Simulation summary

Na4Al2Sc2Te3Se5 (Cm)
functional: GGA-PBEsol
remark: doubtful: the gap is so narrow that the bands may be inverted
harmonic mean of the directional hole effective masses: 0.380 m_e

C3NH5Br (P-1)
functional: rVV10
remark: doubtful
harmonic mean of the directional hole effective masses: 3.729 m_e

Cs2TiF6 (Fm-3m), (110) surface, 6.4 Å film
functional: HSE
average nearest-neighbor distance: 2.127 Å
slab thickness between the outermost nuclei: 5.479 Å
shortest interatomic contact: 1.841 Å

potassium titanium tungsten nitride K2TiWN4 (I-4, no. 82), neutral potassium monovacancy (site 1 of 2), 40-atom supercell, elemental reference states
functional: PET-OMat-S (machine-learned potential)
ΔEf: 1.92 eV

AgSO4 (P-1, no. 2), neutral oxygen monovacancy (site 2 of 4), 36-atom supercell
functional: r²SCAN
near-Fermi-level density of states (DOS, window half-width ≈ 0.4 eV): 0.282 states/eV per atom

nickel zinc silicide Ni8ZnSi2 (Immm, no. 71)
functional: r²SCAN+rVV10
volume: 10.9 Å³ per atom

W2RhCo (I4/mmm), Ti substituting for W, 1 in 16
functional: HSE
near-Fermi-level density of states (DOS, window half-width ≈ 0.4 eV): 0.442 states/eV per atom

alpha-quartz GeO2 (P3121), (10-11) surface, 3.4 Å film
functional: r²SCAN+D3(BJ)
ionisation energy: 7.33 eV